## the gas-phase ion-pair formation e⁻ + Ta(NH2)5 → Ta(NH2)4⁺ + NH2⁻ + e⁻
PBE0-D3(BJ)//ωB97X-D3(BJ) results
remark: not checked against measurements
thermochemical threshold energy at 0 K: 7.86 eV

## gas-phase dissociation MgCl(NMe2) → MgCl + NMe2
PBE0-D3(BJ)//ωB97X-D3(BJ) results
remark: not checked against measurements
bond dissociation energy at 0 K: 2.62 eV

## gaseous Te(NHMe)2, name: bis(methylamido)tellurium
binary-encounter-Bethe (BEB) theory on Hartree-Fock orbitals with an ωB97M-V threshold results
remark: not checked against measurements
peak total electron-impact ionization cross section: 15.2 Å²
electron energy at the peak of the ionization cross section: 69 eV

## gaseous MoO2(OH)⁻, singlet, anion of: hydroxodioxomolybdenum
r2SCAN-D4//ωB97X-D3(BJ) results
electronic energy of the triplet relative to the singlet: 0.14 eV

## single copper adatom on a bare AlN(10-10) surface
HSE06//r2SCAN+rVV10 results
remark: the same calculation in r2SCAN+rVV10 missed its lab check on barriers
hopping diffusion barrier in the easiest direction: 0.577 eV
hopping diffusion barrier in the second easiest direction: 1.192 eV

## clean ruthenium (0001) surface, reaction Ru(tmm)(CO)3 → C7H5O3Ru* + H* (by C-H scission; Ru(tmm)(CO)3 = tricarbonyl(trimethylenemethane)ruthenium) at a full inhibitor layer of bis(dimethylamino)dimethylsilane (bound by SiMe2(NMe2)2 → SiC6H17N2* + ½ H2; 1.9 per nm²), 10 Pa gas pressure, 1.57 nm² cell
transition-state theory on optB88-vdW//r2SCAN+rVV10 results
remark: not checked against measurements; an unconfirmed saddle; the inhibitors move aside, over an unknown barrier; with estimated vibrations
Arrhenius activation energy of the reaction from the adsorbed state (250 °C): 1.09 eV
log10 of the rate constant of the reaction from the adsorbed state in s⁻¹ (250 °C): 2.0
log10 of the reverse rate constant in s⁻¹ (250 °C): 6.7
log10 of the reaction probability per collision (250 °C): -10.6

## the reaction Al(CH2CHCH2)* → Al* + CH2CHCH2* on Al/Rh-terminated RhAl(110)
r2SCAN+rVV10//rev-vdW-DF2 results
remark: this method puts whole depositions too far uphill
reaction energy (each species adsorbed separately): -0.02 eV

## amorphous multicomponent oxide with In, Ga and Zn cations in a mole ratio of 1:3:2, O atom (bonded to 1 In, 1 Ga and 1 Zn; 2.94 Å from the defect) at an O vacancy (charge 0; the missing O was bonded to 2 In, 1 Ga and 1 Zn; nearest metals In at 1.4 Å, Ga at 1.6 Å, In at 2.5 Å, Zn at 2.6 Å and Ga at 3.7 Å)
r2SCAN meta-GGA results
remark: such values missed their lab check; a learned potential made the glass
quadrupole coupling C_Q of ¹⁷O: 4.97 MHz
field-gradient asymmetry η: 0.26

## 4H-SiC(0001), with one H on each top Si atom, after adsorbing 1.0 HCl per nm², simulation cell with a 0.98 nm² cross-section parallel to the surface
r2SCAN+rVV10 results
remark: a rebuilt layer, which a real surface needn't reach; from a provisional projection; on the hexagonally stacked one of this polytype's two terraces
mean ICOHP of the intact back bonds to C before the modification (surface Si bonded to 1 Cl of the added atoms): -7.02 eV
mean ICOHP of the intact back bonds to C after the modification (surface Si bonded to 1 Cl of the added atoms): -7.27 eV

## HfO2(-111) (monoclinic, fluorinated surface, 18.3 F/nm²), ligand transfer F* + Hacac → acac* + HF, which hands acac to a top Hf atom (originally bonded to 5 F and 3 O), simulation cell with a 1.31 nm² cross-section parallel to the surface
HSE06-D3(BJ)//r2SCAN+rVV10 results
remark: not checked against measurements; the starting site has a lower form; the surface is metastable, as it has a lower form
adsorption energy before reaction (negative if bound): -1.48 eV
reaction energy (from the separated reactants to the separated products): -0.63 eV

## Mn monomer on Cu(100)
DFT (PBEsol) results
remark: the same calculation in r2SCAN+rVV10 missed its lab check on barriers
hopping diffusion barrier in the easiest direction: 0.501 eV
barrier for exchange with a surface atom: 0.916 eV

## amorphous multicomponent oxide with In, Ga and Zn cations in a mole ratio of 3:1:1, O atom (neighbours Ga at 1.98 Å (which has 5 O), Zn at 1.99 Å (4 O), In at 2.08 Å (5 O), In at 2.20 Å (6 O)), no defects, quench #1, broadening = 1 eV, energy calibrated to expt. ZnO peak
r2SCAN with half a core hole results
remark: not checked against measurements; a learned potential made the glass
peak cross-section of the O K-edge absorption (1st of 3 peaks): 0.98 Mb
peak cross-section of the O K-edge absorption (2nd of 3 peaks): 1.07 Mb
peak cross-section of the O K-edge absorption (3rd of 3 peaks): 0.49 Mb

## Si in Fd-3m, no. 227, recoiling Si atom, struck atom bonded to 4 Si, 144 atoms per cell, 0 K, momentum transfer along [-1 0.03 0.54], 40° off the direction to a bonded atom, Si lying 3.7 Å downrange at a lateral offset of 1.1 Å
r2SCAN molecular dynamics results
remark: not checked against measurements; the damage lies in a narrow window, as a stronger kick left none; may be too low, as the damage wasn't relaxed; from the kinematics of one head-on collision with a free atom
minimum H ion energy to give the threshold recoil (for any lasting damage): 177 eV
minimum He ion energy to give the threshold recoil (for any lasting damage): 54.3 eV
minimum B ion energy to give the threshold recoil (for any lasting damage): 29.5 eV
minimum F ion energy to give the threshold recoil (for any lasting damage): 24.6 eV
minimum Ar ion energy to give the threshold recoil (for any lasting damage): 24.4 eV
minimum As ion energy to give the threshold recoil (for any lasting damage): 29.9 eV

## HfZrO4 in Pc, no. 7, Ge substituting for Hf, polar orthorhombic phase, Hf and Zr in alternate (001) planes, charge -1, spin 1/2, about C1 symmetry, nucleus: Hf with 7 O at 2.07 to 2.26 Å, 3.49 Å from the atom with the most spin
r2SCAN on HSE06 geometries results
remark: this charge is never the stable one
net spin on the atom (in its Voronoi cell): 0.007 electrons

## the fcc Cu(111) / 2 atomic planes of bcc W(110) / fcc Cu(111) junction, listed from the bottom up, matched at 9:7:9 surface cells, strained by up to 1.7%, each crystal's close-packed rows turned from the last one's by 7° then 7°, the two leads aligned
r2SCAN meta-GGA results
remark: an idealized interface
interlayer spacing (between the W and the upper Cu): 2.25 Å
shortest W-Cu distance (between the W and the upper Cu): 2.62 Å

## surface reaction Al(CH3CH(CH2)CH3)3(ads) + ScCl3(ads) → Al(CH3CH(CH2)CH3)3Cl(ads) + ScCl2(ads) on Al/Sc-terminated Al3Sc(111)
RPBE//rev-vdW-DF2 results
remark: only an estimate, as no saddle converged; the top lies below the separated reactants or products
activation barrier from the separately adsorbed reactants: 0.80 eV

## the gas-phase reaction GaI3 → GaI2 + I
a collision-limit estimate on PBE0-D3(BJ) results
remark: not checked against measurements
log10 of an upper bound on the high-pressure rate constant in s⁻¹ (200 °C): -11.7
log10 of an upper bound on the high-pressure rate constant in s⁻¹ (300 °C): -6.6
log10 of an upper bound on the high-pressure rate constant in s⁻¹ (400 °C): -3.1

## indium zinc oxide (amorphous, 1 In per 5 Zn), O atom (bonded to 1 In and 2 Zn; to 1 In and 3 Zn without the defect; 2.16 Å from the defect) at an O vacancy (charge +2; the missing O was bonded to 4 Zn; nearest metals Zn at 1.9 Å, Zn at 2.3 Å, Zn at 2.3 Å, Zn at 2.6 Å and Zn at 3.1 Å)
LAK on r2SCAN geometries results
remark: such values missed their lab check; a learned potential made the glass
quadrupole coupling C_Q of ¹⁷O: 3.25 MHz

## solution-phase equilibrium [Te(OH)3(H2O)2]⁺ ⇄ [TeO(OH)2(H2O)2] + H⁺ (solvent: water)
r2SCAN-D4/SMD//B3LYP-D4 with 12 explicit outer waters results
remark: the same calculation in ωB97M-V/SMD missed its lab check; the method's mean absolute error on like measurements is 2.6 log units
pKa at 25 °C: 0.3

## gaseous Ta(OH), name: hydroxotantalum
ωB97M-V//ωB97X-D3(BJ) results
Ta 5d share of the extra electron's orbital in the relaxed anion: 82 %
share of the extra electron's orbital in the relaxed anion that lies outside the free atoms' occupied shells: 14 %
root-mean-square radius of the extra electron's orbital in the relaxed anion: 1.7 Å

## CsCl-type NiAl Σ75 (3 -4 0)/(2 -11 10) asymmetric grain boundary (52.2°) decorated with O interstitials, position 45 in the MLIP stability order of 141 sites (most stable = 1), coverage of 0.81 solute atoms per nm²
LAK + Landauer transport results
remark: the same calculation in r2SCAN missed its lab check on pure metals' clean boundaries; may not be converged
specific resistance added to the clean boundary's: 0.066 fΩ m²
specific resistance: 0.844 fΩ m²
mean electron reflection probability (incident from the (3 -4 0) grain): 46.2 %
mean electron reflection probability (incident from the (2 -11 10) grain): 46.8 %
Landauer conductance per area: 0.5510 ×10¹⁵ S/m²

## TiAlN2 in I41/amd, H trapped at a vacancy of N, H next to 3 Ti and 3 Al
r2SCAN+rVV10 on rescaled r2SCAN geometries results
remark: not checked against measurements
binding energy of interstitial H to the vacancy (positive if they attract, without zero-point energy): 2.54 eV
binding energy of interstitial H to the vacancy (positive if they attract, with zero-point energy from r2SCAN): 2.66 eV

## aqueous conversion of [Mn(NH2OH)2(H2O)4]²⁺ (octahedral, sextet, ligand bound by 1 O on N and 1 amine N, protonated at O on N and amine N) to [Mn(NH2OH)2(H2O)4]²⁺ (octahedral, sextet, ligand bound by 2 O on N, protonated at amine N ×2), ligand, in any protonation state: hydroxylamine
r2SCAN-D4/SMD//B3LYP-D4 with no outer waters results
remark: not checked against measurements
standard Gibbs energy change at 25 °C: 7.4 kJ/mol

## S-doped SnO2 (P42/mnm, 2.08% of O sites substituted, 1.1×10²¹ cm⁻³), periodic array of neutral dopants, at the undoped r2SCAN lattice, site symmetry m, no spin-orbit coupling
HSE06 on r2SCAN geometries results
remark: not checked against measurements; another form is close in energy, and other methods may prefer it
shift on doping of the lowest level into which the valence band edge splits: -0.087 eV
spectral weight of the lowest level into which the valence band edge splits: 83 %
shift on doping of the second-lowest level into which the valence band edge splits: 0.593 eV
spectral weight of the second-lowest level into which the valence band edge splits: 10 %